Crystal, Space group, System, Theory, Result
MnN (manganese mononitride), I4/m, "(101) surface, thickness t = 8.3 Å", GGA-PBEsol, E_vac − EF 4.40 eV
Pt2Se3Te, Pm, "atomically thin sheet, number of layers: 2", r2SCAN+D3(BJ), calculated smallest valence-to-conduction band gap at the same k-point 0.578 eV